DFT results

1. gas-phase dissociative ionization e⁻ + TaF5(py) → TaF5 + pyridine⁺ + 2 e⁻, py: pyridine: r²SCAN-D4//ωB97X-D3(BJ) (remark: not checked against measurements) reaction threshold energy from thermochemistry at 0 K 10.24 eV
2. amorphous phase of Si3N4, reaction Si-N + HF → Si-F + H-N of one molecule with one Si-N bond, single reaction site picked for a low TS: breaking bond 1.66 Å, first shell of attacked Si 4 N, first shell of leaving N 3 Si, angles to the bond at leaving atom 113° and 121°: transition-state theory on r²SCAN+rVV10 (remark: not checked against measurements; a learned potential made the glass; the attacked bond doesn't fully break; no tunnelling or back reaction) base-10 logarithm of the ZPE-inclusive rate prefactor in s⁻¹ at 900 °C 12.7
3. amorphous oxide with a metal composition of In:Ga:Zn = 5:1:6, O atom (bonded to 3 In and 1 Zn; 2.70 Å from the defect) at an O vacancy holding one H (charge -1; as H on metal; the missing O was bonded to 2 In and 2 Zn; nearest metals In at 1.6 Å, In at 1.9 Å, In at 2.5 Å, Zn at 2.5 Å and Zn at 2.8 Å): r2SCAN meta-GGA (remark: such values missed their lab check; a learned potential made the glass; it may ionize in a larger cell; metals trap two of the electrons, and in HSE06 such forms are almost never as stable as charge +1; includes a lasting rearrangement of the glass) C_Q(¹⁷O) 3.26 MHz, asymmetry ηQ of the quadrupole coupling tensor 0.14
4. gas-phase DEA reaction SiBrI3 + e⁻ → SiI3 + Br⁻: CCSD(T)//ωB97X-D3(BJ) (remark: not checked against measurements) reaction threshold energy from thermochemistry at 0 K 0.27 eV
5. CO at an tellurium site in freestanding monolayer 2H-MoTe2: r²SCAN+rVV10 (remark: a lower bound, as the guest's own compounds aren't counted; not checked against measurements) formation energy for q = 0, Mo-rich, with μ_C set by graphite and μ_O by O2 gas -0.14 eV, formation energy for q = 0, Te-rich, with μ_C set by graphite and μ_O by O2 gas 0.19 eV
6. Ni-doped Rh(110) (one substitutional dopant, site 1.2 Å below the surface): r²SCAN+rVV10 on rescaled rev-vdW-DF2 geometries (remark: the same calculation in rev-vdW-DF2 missed its lab check on pure metals) formation energy of substitutional Ni with respect to elemental solid Rh and ferromagnetic bulk Ni 0.22 eV, impurity segregation energy, E(this site) − E(same site type 5.2 Å deep) 0.01 eV
7. L12 Pd3Sc (Pm-3m), at the r2SCAN equilibrium geometry: r²SCAN + Boltzmann transport with a constant mean free path (remark: this method missed its lab check) ordinary Hall coefficient R0 in the weak-field limit at 295 K (negative for electron-like carriers) 2.85 ×10⁻¹⁰ m³/C
8. ZnO:Ti (P63mc, [Ti] = 2.6×10²¹ cm⁻³, 6.25% of Zn sites), non-SOC calculation, ordered array of neutral impurities, host at its undoped r2SCAN lattice constants: TASK on r²SCAN geometries (remark: not checked against measurements; one dopant per cell can't show mixed charge states; dopant states pin the Fermi level, so the carrier count is an estimate) number of delocalised electrons contributed per dopant 0.79